transition-state theory on HSE06-D3(BJ)//r2SCAN+rVV10 (no better than guessing on published processes) predicts that the initial uptake of MoO2Cl2 after the inhibitor 3-hexyne (100 Pa; a layer with a one-molecule gap in each cell wherever it stays) on a-MoO3 vs. a-HfO2 substrate pair (the former modeling Mo native oxide with 4.1 OH/nm², the latter with 6.7 OH/nm²) (precursor partial pressure 10 Pa) (remark: r2SCAN+rVV10 missed its lab check on sticking probabilities; first steps on ideal surfaces, not a film's selectivity; one patch of a glass that a learned potential made; the limits are for a further step that takes 1 s or no time; this approach missed its lab check on selectivity; uptake on oxidised Mo is rough) has a log₁₀ of uptake rate on oxidized Mo over HfO2 (lower limit, 250 °C) of -7.9, a log₁₀ of uptake rate on oxidized Mo over HfO2 (lower limit, 550 °C) of -6.5, an upper limit of log10 of the uptake rate on oxidised Mo over that on HfO2 at 250 °C of -2.8 and an upper limit of log10 of the uptake rate on oxidised Mo over that on HfO2 at 550 °C of -3.3.